Formula & Symmetry & System & Theory & Lattice parameter along the a axis [Å] & b-axis length [Å] & Cell length c [Å] & Doped-site bond distance d_avg, averaged over the 6 nearest neighbours [Å] & Atomic volume change ΔΩ/Ω_0 [%] \\
\hline
monoclinic Ba2Ag5BiS6 & No. 12 & As on the S site (next to 3 Ag, 2 Ba and 1 Bi), As doping level: 16.7% & DFT-r2SCAN & 14.19 & 4.156 & 11.45 & 2.886 & 1.355 \\